According to optB88-vdW//rev-vdW-DF2, the surface reaction MoO(OH)Br₂(ads) + H(ads) → MoOBr₂(ads) + H₂O(ads) on Mo(111) (remark: this method puts whole depositions too far uphill) has a surface reaction energy ΔE, each adsorbate in its own cell of 0.78 eV.
At the r2SCAN+rVV10//rev-vdW-DF2 level, the reaction RuO2* → RuO* + O* on Ru(0001) (remark: this method puts whole depositions too far uphill) shows a surface reaction energy ΔE, each adsorbate in its own cell of -0.41 eV.
At the r2SCAN+rVV10 level, the reaction HfCl4 → HfCl3* + Cl* at a full inhibitor layer of CF3COOH (bound by CF3COOH → C2OF3* + O* + ½ H2; 3.4 per nm²) on clean (110) facet of W (A = 1.48 nm² per cell) (remark: not checked against measurements) shows an energy change of reaction from isolated reactants to adsorbed products of -1.86 eV.
At the optB88-vdW//r2SCAN+rVV10 level, the reaction O-[C8H11O2Si]* + Hf(NMe2)4 → O-Hf(NMe2)3* + [C8H11O2Si]NMe2 (Hf(NMe2)4 = tetrakis(dimethylamido)hafnium) at a full inhibitor layer of trimethoxy(phenyl)silane (bound by SiPh(OMe)3 + H* → SiC8H11O2* + CH4O; 2.1 per nm²), less one molecule per cell, on a-SiO₂ (4.1 OH/nm²) (A = 1.45 nm² per cell) (remark: not checked against measurements; one patch of a glass that a learned potential made; the reference layer relaxed to a lower form; the slab has a lower form) shows an energy change of reaction from isolated reactants to adsorbed products of -0.66 eV and an overall reaction energy, separated reactants to separated products of -0.13 eV.